We ran r2SCAN+D3(BJ) on Se₃SnTeV (space group Cm) (on the lattice of VPtSe3Te) and found that its average nearest-neighbor distance is 2.565 Å and its average distance from the Sn site to its 6 nearest neighbors is 2.703 Å.
When GeLi₂Mg (space group F4̄3m) (on the lattice of Li2MgSi) is calculated with r2SCAN, the average nearest-neighbor distance is 2.746 Å and the average distance from the Ge site to its 8 nearest neighbors is 2.746 Å.